Simulation summary

Q: What does r²SCAN give for Nb3WMn4 in Pmmm?
A: The plasma frequency is 4.86 eV, the rms Fermi velocity is 5.75 ×10⁵ m/s, the resistivity times mean free path is 12.4 ×10⁻¹⁶ Ω m², the lowest plasma frequency is 4.52 eV, the highest plasma frequency is 5.06 eV and the resistivity times mean free path along best axis is 11.3 ×10⁻¹⁶ Ω m².